DFT results

[r²SCAN-D4//ωB97X-D3(BJ)] dissociative electron attachment to gas-phase TaOCl3 yielding TaCl3⁻ + O (remark: not checked against measurements; a ground state's spin is unsure): thermochemical threshold energy at 0 K = 6.97 eV
[CCSD(T)//ωB97X-D3(BJ)] gas-phase dissociative electron attachment e⁻ + SiH3(OPh) → SiH3 + OPh⁻ (remark: not checked against measurements): thermochemical threshold energy at 0 K = 1.71 eV
[PBE0-D3(BJ)//ωB97X-D3(BJ)] gas-phase negative ion formation via e⁻ + BiF4 → BiF3 + F⁻ (remark: not checked against measurements): thermochemical threshold energy at 0 K = -2.17 eV
[PBE0-D3(BJ)//ωB97X-D3(BJ)] dissociative electron ionisation of an isolated Sb(CF3)Cl2 molecule giving neutral Sb(CF3)Cl, Cl⁺ and 2 outgoing electrons (remark: not checked against measurements): thermochemical threshold energy at 0 K = 16.31 eV
[B2GP-PLYP-D3(BJ)//ωB97X-D3(BJ)] gas-phase ion-pair formation e⁻ + AlMe2Ph → AlMe2⁺ + Ph⁻ + e⁻ (remark: not checked against measurements): thermochemical threshold energy at 0 K = 9.10 eV
[r²SCAN-D4//ωB97X-D3(BJ)] gas-phase dissociative ionization e⁻ + BCl2(NEt2) → BCl2⁺ + NEt2 + 2 e⁻ (remark: not checked against measurements): thermochemical threshold energy at 0 K = 12.42 eV
[PBE0-D3(BJ)//ωB97X-D3(BJ)] gas-phase dissociative electron attachment e⁻ + Ru(acac)(cod) → Ru(cod)⁻ + acac, acac: acetylacetonato, cod: 1,5-cyclooctadiene (remark: not checked against measurements): thermochemical threshold energy at 0 K = 4.01 eV
[r²SCAN-D4//ωB97X-D3(BJ)] the gas-phase dissociative electron attachment e⁻ + MoCp2(OMe) → MoCp2 + OCH3⁻ (remark: not checked against measurements): thermochemical threshold energy at 0 K = 1.28 eV
[r²SCAN-D4//ωB97X-D3(BJ)] gas-phase dissociative electron attachment e⁻ + Co(tBu-dad) → Co + tBu-dad⁻, tBu-dad: 1,4-di-tert-butyl-1,4-diazabutadiene (remark: not checked against measurements; a ground state's spin is unsure): thermochemical threshold energy at 0 K = 1.92 eV
[ωB97M-V//ωB97X-D3(BJ)] gas-phase ion-pair formation e⁻ + SnCl3(SMe) → SnCl2(SMe)⁺ + Cl⁻ + e⁻ (remark: not checked against measurements): thermochemical threshold energy at 0 K = 7.87 eV
[B2GP-PLYP-D3(BJ)//ωB97X-D3(BJ)] MoFCl3⁺ + F + 2e⁻ channel in electron ionization of gaseous MoF2Cl3 (remark: not checked against measurements): thermochemical threshold energy at 0 K = 12.35 eV
[B2GP-PLYP-D3(BJ)//ωB97X-D3(BJ)] the gas-phase dissociative ionization e⁻ + ScF → Sc⁺ + F + 2 e⁻ (remark: not checked against measurements): thermochemical threshold energy at 0 K = 12.59 eV